First-principles data

[HSE06 on r2SCAN geometries] amorphous indium-zinc oxide (2:1 In:Zn), O atom (bonded to 2 In and 2 Zn; to 3 In and 2 Zn without the defect; 3.00 Å from the defect) at an O vacancy holding one H (charge -1; as H on metal; the missing O was bonded to 3 In; nearest metals In at 1.7 Å, In at 2.3 Å, In at 2.5 Å, In at 3.0 Å and In at 3.0 Å) (remark: such values missed their lab check; a learned potential made the glass; the structure isn't a minimum in HSE06; it may ionize in a larger cell; metals trap two of the electrons, and in HSE06 such forms are almost never as stable as charge +1): ¹⁷O quadrupole coupling constant (C_Q) = 4.64 MHz
[LAK on r2SCAN geometries] amorphous indium gallium zinc oxide with an atomic ratio of In:Ga:Zn = 2:1:2, O atom (bonded to 2 In, 1 Ga and 1 Zn; 2.82 Å from the defect) at an O vacancy (charge 0; the missing O was bonded to 1 Ga and 3 Zn; nearest metals Zn at 1.2 Å, Ga at 1.9 Å, Zn at 2.3 Å, Zn at 2.6 Å and Zn at 3.6 Å) (remark: such values missed their lab check; a learned potential made the glass; the sign means little, as η is near 1): ¹⁷O quadrupole coupling constant (C_Q) = 1.77 MHz
[HSE06 on r2SCAN geometries] amorphous indium-gallium oxide (1:5 In:Ga), O atom (bonded to 3 Ga; 3.47 Å from the defect) at interstitial H (charge +1; as a hydroxyl; nearest metals Ga at 2.4 Å, Ga at 2.5 Å, Ga at 2.6 Å, Ga at 2.8 Å and Ga at 3.1 Å) (remark: such values missed their lab check; a learned potential made the glass; includes a lasting rearrangement of the glass): ¹⁷O quadrupole coupling constant (C_Q) = 5.55 MHz
[HSE06 on r2SCAN geometries] amorphous gallium-zinc oxide (1:5 Ga:Zn), O atom (bonded to 3 Zn; to 4 Zn without the defect; 3.21 Å from the defect) at an O vacancy (charge +2; the missing O was bonded to 2 Ga and 1 Zn; nearest metals Zn at 2.3 Å, Ga at 2.9 Å, Ga at 2.9 Å, Zn at 3.0 Å and Zn at 3.2 Å) (remark: such values missed their lab check; a learned potential made the glass; includes a lasting rearrangement of the glass): ¹⁷O quadrupole coupling constant (C_Q) = 4.18 MHz
[r2SCAN] amorphous gallium-zinc oxide (1:1 Ga:Zn), O atom (bonded to 2 Ga and 1 Zn; 3.69 Å from the defect) at an O vacancy (charge +2; the missing O was bonded to 2 Ga and 1 Zn; nearest metals Ga at 2.0 Å, Ga at 2.1 Å, Zn at 2.1 Å, Ga at 2.2 Å and Ga at 3.2 Å) (remark: such values missed their lab check; a learned potential made the glass; includes a lasting rearrangement of the glass): ¹⁷O quadrupole coupling constant (C_Q) = 5.97 MHz, EFG asymmetry parameter η = 0.35
[LAK on r2SCAN geometries] amorphous indium-gallium oxide (2:1 In:Ga), O atom (bonded to 2 In and 1 Ga at 1.89 to 2.18 Å), sample 7, generated by quenching, no defect introduced (remark: such values missed their lab check; a learned potential made the glass): ¹⁷O quadrupole coupling constant (C_Q) = 3.16 MHz
[LAK on r2SCAN geometries] amorphous In-Zn oxide (In:Zn = 1:5), O atom (bonded to 2 In and 2 Zn; 3.23 Å from the defect) at an O vacancy holding one H (charge +1; as H on metal; the missing O was bonded to 1 In and 3 Zn; nearest metals Zn at 2.1 Å, Zn at 2.2 Å, Zn at 2.4 Å, In at 2.4 Å and Zn at 3.1 Å) (remark: such values missed their lab check; a learned potential made the glass; the sign means little, as η is near 1): ¹⁷O quadrupole coupling constant (C_Q) = 4.11 MHz
[r2SCAN] amorphous indium gallium zinc oxide with an atomic ratio of In:Ga:Zn = 2:3:1, O atom (bonded to 1 Ga and 2 Zn; 3.19 Å from the defect) at interstitial H (charge -1; as H on metal; nearest metals In at 2.0 Å, In at 2.0 Å, Ga at 2.6 Å, Zn at 3.2 Å and In at 3.3 Å) (remark: such values missed their lab check; a learned potential made the glass; usually not the lowest form at this charge): ¹⁷O quadrupole coupling constant (C_Q) = 5.58 MHz, EFG asymmetry parameter η = 0.60
[LAK on r2SCAN geometries] amorphous In-Ga-Zn oxide (In:Ga:Zn = 3:2:1), O atom (bonded to 2 In and 1 Zn; to 2 In and 2 Zn without the defect; 2.84 Å from the defect) at interstitial H (charge +1; as a hydroxyl; nearest metals Ga at 2.4 Å, Zn at 2.4 Å, Zn at 2.6 Å, In at 2.6 Å and In at 2.7 Å) (remark: such values missed their lab check; a learned potential made the glass): ¹⁷O quadrupole coupling constant (C_Q) = 4.44 MHz
[r2SCAN] amorphous gallium-zinc oxide (2:1 Ga:Zn), O atom (bonded to 2 Ga and 1 Zn; 2.88 Å from the defect) at an O vacancy (charge +2; the missing O was bonded to 3 Ga; nearest metals Ga at 1.7 Å, Ga at 1.9 Å, Ga at 2.5 Å, Ga at 3.3 Å and Zn at 3.3 Å) (remark: such values missed their lab check; a learned potential made the glass; includes a lasting rearrangement of the glass): ¹⁷O quadrupole coupling constant (C_Q) = 4.70 MHz, EFG asymmetry parameter η = 0.36
[LAK on r2SCAN geometries] amorphous In-Ga-Zn oxide (In:Ga:Zn = 1:3:6), O atom (bonded to 5 Zn; 2.78 Å from the defect) at an O vacancy holding one H (charge -1; as H on metal; the missing O was bonded to 1 Ga and 3 Zn; nearest metals Zn at 1.5 Å, Ga at 1.7 Å, Zn at 2.0 Å, Zn at 2.3 Å and Ga at 3.5 Å) (remark: such values missed their lab check; a learned potential made the glass; metals trap two of the electrons, and in HSE06 such forms are almost never as stable as charge +1): ¹⁷O quadrupole coupling constant (C_Q) = 3.42 MHz
[HSE06 on r2SCAN geometries] low-density a-InGaZnO4 (ρ = 5.24 g/cm³), O atom (bonded to 1 In and 2 Zn; 2.15 Å from the defect) at interstitial H (charge +1; as a hydroxyl; nearest metals Zn at 2.5 Å, In at 2.7 Å, Zn at 3.0 Å, Zn at 3.1 Å and Ga at 3.4 Å) (remark: such values missed their lab check; a learned potential made the glass; includes a lasting rearrangement of the glass; the sign means little, as η is near 1): ¹⁷O quadrupole coupling constant (C_Q) = -2.59 MHz
[LAK on r2SCAN geometries] amorphous indium-zinc oxide (5:1 In:Zn), O atom (of a hydroxyl; neighbours In at 2.26 Å (which has 5 O), In at 2.26 Å (6 O), In at 2.30 Å (5 O); H at 1.020 Å; 1.02 Å from the defect) at interstitial H (charge +1; as a hydroxyl; nearest metals In at 2.6 Å, In at 2.6 Å, In at 2.6 Å, In at 2.8 Å and Zn at 2.8 Å) (remark: such values missed their lab check; a learned potential made the glass; includes a lasting rearrangement of the glass; the sign means little, as η is near 1): ¹⁷O quadrupole coupling constant (C_Q) = -3.84 MHz, EFG asymmetry parameter η = 0.79
[r2SCAN] amorphous indium-gallium oxide (3:1 In:Ga), O atom (bonded to 2 In and 1 Ga; 3.28 Å from the defect) at an O vacancy with one H 3.2 Å away (charge -1; as H on metal; the missing O was bonded to 4 In; the metals nearest to the vacant site are In at 1.8 Å, In at 1.8 Å, In at 2.4 Å, In at 3.8 Å and In at 3.8 Å) (remark: such values missed their lab check; a learned potential made the glass; metals trap two of the electrons, and in HSE06 such forms are almost never as stable as charge +1): ¹⁷O quadrupole coupling constant (C_Q) = 4.94 MHz, EFG asymmetry parameter η = 0.20
[LAK on r2SCAN geometries] amorphous In-Ga oxide (In:Ga = 1:2), O atom (bonded to 3 Ga at 1.90 to 1.93 Å), defect-free, quenched sample 5 (remark: such values missed their lab check; a learned potential made the glass): ¹⁷O quadrupole coupling constant (C_Q) = 3.62 MHz
[LAK on r2SCAN geometries] amorphous In-Ga-Zn oxide (In:Ga:Zn = 1:4:1), O atom (neighbours Ga at 1.84 Å (which has 4 O), Ga at 1.89 Å (5 O), Ga at 2.22 Å (5 O); 3.43 Å from the defect) at an O vacancy (charge 0; the missing O was bonded to 3 Ga; nearest metals Ga at 1.5 Å, Ga at 1.6 Å, Ga at 2.6 Å, Ga at 3.5 Å and Zn at 3.5 Å) (remark: such values missed their lab check; a learned potential made the glass): ¹⁷O quadrupole coupling constant (C_Q) = 4.85 MHz, EFG asymmetry parameter η = 0.62
[r2SCAN with semicore states] amorphous In-Ga oxide (In:Ga = 1:1), O atom (bonded to 2 In and 1 Ga at 1.79 to 2.12 Å), defect-free, quenched sample 5 (remark: such values missed their lab check; a learned potential made the glass): ¹⁷O quadrupole coupling constant (C_Q) = 5.60 MHz
[r2SCAN] amorphous indium gallium zinc oxide with an atomic ratio of In:Ga:Zn = 2:1:3, O atom (bonded to 2 In, 1 Ga and 1 Zn; 3.10 Å from the defect) at an O vacancy (charge 0; the missing O was bonded to 1 In, 1 Ga and 1 Zn; nearest metals Ga at 1.7 Å, Zn at 1.7 Å, In at 2.2 Å, In at 3.0 Å and Zn at 3.3 Å) (remark: such values missed their lab check; a learned potential made the glass): ¹⁷O quadrupole coupling constant (C_Q) = -1.44 MHz, EFG asymmetry parameter η = 0.68
[r2SCAN] amorphous indium-zinc oxide (1:1 In:Zn), O atom (bonded to 4 Zn; 3.24 Å from the defect) at an O vacancy holding one H (charge +1; as H on metal; the missing O was bonded to 1 In and 3 Zn; nearest metals In at 1.8 Å, Zn at 2.1 Å, Zn at 2.3 Å, Zn at 3.1 Å and Zn at 3.3 Å) (remark: such values missed their lab check; a learned potential made the glass; includes a lasting rearrangement of the glass): ¹⁷O quadrupole coupling constant (C_Q) = 2.15 MHz, EFG asymmetry parameter η = 0.59
[HSE06 on r2SCAN geometries] amorphous indium-zinc oxide (1:3 In:Zn), O atom (bonded to 1 In and 3 Zn; 3.58 Å from the defect) at interstitial H (charge -1; as a hydroxyl; nearest metals Zn at 2.5 Å, In at 2.5 Å, Zn at 2.6 Å, In at 2.7 Å and Zn at 2.7 Å) (remark: such values missed their lab check; a learned potential made the glass; it may ionize in a larger cell; metals trap two of the electrons, and in HSE06 such forms are almost never as stable as charge +1): ¹⁷O quadrupole coupling constant (C_Q) = -2.07 MHz
[LAK on r2SCAN geometries] amorphous indium gallium zinc oxide with an atomic ratio of In:Ga:Zn = 5:1:6, O atom (bonded to 4 In at 2.08 to 2.32 Å), sample 6, generated by quenching, no defect introduced (remark: such values missed their lab check; a learned potential made the glass): ¹⁷O quadrupole coupling constant (C_Q) = 1.82 MHz
[r2SCAN] amorphous indium gallium zinc oxide with an atomic ratio of In:Ga:Zn = 1:3:2, O atom (bonded to 1 In and 2 Ga; 2.73 Å from the defect) at interstitial H (charge -1; as H on metal; nearest metals Zn at 1.8 Å, In at 2.0 Å, Zn at 2.6 Å, Ga at 2.8 Å and Ga at 2.9 Å) (remark: such values missed their lab check; a learned potential made the glass; usually not the lowest form at this charge): ¹⁷O quadrupole coupling constant (C_Q) = 2.94 MHz, EFG asymmetry parameter η = 0.81
[r2SCAN] amorphous indium-zinc oxide (1:2 In:Zn), O atom (bonded to 2 In and 2 Zn; 1.56 Å from the defect) at an O vacancy (charge +2; the missing O was bonded to 2 In and 2 Zn; nearest metals Zn at 2.1 Å, Zn at 2.3 Å, In at 2.4 Å, In at 2.4 Å and Zn at 2.8 Å) (remark: such values missed their lab check; a learned potential made the glass; includes a lasting rearrangement of the glass): ¹⁷O quadrupole coupling constant (C_Q) = 1.59 MHz, EFG asymmetry parameter η = 0.49
[r2SCAN] amorphous gallium-zinc oxide (5:1 Ga:Zn), O atom (bonded to 3 Ga; 2.81 Å from the defect) at an O vacancy with one H 3.9 Å away (charge +1; as H on metal; the missing O was bonded to 3 Ga; the metals nearest to the vacant site are Ga at 1.8 Å, Ga at 2.1 Å, Ga at 2.4 Å, Ga at 2.9 Å and Ga at 3.2 Å) (remark: such values missed their lab check; a learned potential made the glass): ¹⁷O quadrupole coupling constant (C_Q) = 6.06 MHz, EFG asymmetry parameter η = 0.46
[LAK on r2SCAN geometries] amorphous Ga2O3, O atom (bonded to 3 Ga; 2.61 Å from the defect) at an O vacancy with one H 2.9 Å away (charge -1; as H on metal; the missing O was bonded to 3 Ga; the metals nearest to the vacant site are Ga at 1.3 Å, Ga at 1.6 Å, Ga at 2.6 Å, Ga at 3.5 Å and Ga at 3.5 Å) (remark: such values missed their lab check; a learned potential made the glass; metals trap two of the electrons): ¹⁷O quadrupole coupling constant (C_Q) = 6.01 MHz
[r2SCAN] amorphous Ga-Zn oxide (Ga:Zn = 1:2), O atom (bonded to 1 Ga and 2 Zn; to 1 Ga and 3 Zn without the defect; 1.45 Å from the defect) at interstitial H (charge -1; as a hydroxyl; nearest metals Zn at 2.2 Å, Zn at 2.4 Å, Zn at 2.5 Å, Zn at 2.6 Å and Zn at 2.7 Å) (remark: such values missed their lab check; a learned potential made the glass; metals trap two of the electrons, and in HSE06 such forms are almost never as stable as charge +1; includes a lasting rearrangement of the glass): ¹⁷O quadrupole coupling constant (C_Q) = -3.99 MHz, EFG asymmetry parameter η = 0.87
[r2SCAN] amorphous In-Ga-Zn oxide (In:Ga:Zn = 1:1:4), O atom (bonded to 2 Ga and 1 Zn; 2.81 Å from the defect) at an O vacancy (charge +2; the missing O was bonded to 1 In, 1 Ga and 2 Zn; nearest metals Zn at 2.6 Å, In at 2.6 Å, Ga at 2.7 Å, Zn at 2.8 Å and Ga at 3.2 Å) (remark: such values missed their lab check; a learned potential made the glass): ¹⁷O quadrupole coupling constant (C_Q) = -4.99 MHz, EFG asymmetry parameter η = 0.89
[LAK on r2SCAN geometries] amorphous indium gallium zinc oxide with an atomic ratio of In:Ga:Zn = 3:1:1, O atom (bonded to 4 In; 3.99 Å from the defect) at an O vacancy holding one H (charge +1; as H on metal; the missing O was bonded to 2 In and 1 Ga; nearest metals Ga at 1.8 Å, In at 2.1 Å, In at 2.6 Å, In at 3.2 Å and In at 3.7 Å) (remark: such values missed their lab check; a learned potential made the glass): ¹⁷O quadrupole coupling constant (C_Q) = 2.82 MHz
[HSE06 on r2SCAN geometries] amorphous indium gallium zinc oxide with an atomic ratio of In:Ga:Zn = 3:1:2, O atom (bonded to 3 In and 1 Zn; 2.75 Å from the defect) at an O vacancy holding two H (charge 0; as two H on metals; the missing O was bonded to 4 In; nearest metals In at 2.1 Å, In at 2.2 Å, In at 2.5 Å, In at 2.5 Å and Ga at 3.6 Å) (remark: such values missed their lab check; a learned potential made the glass): ¹⁷O quadrupole coupling constant (C_Q) = -2.07 MHz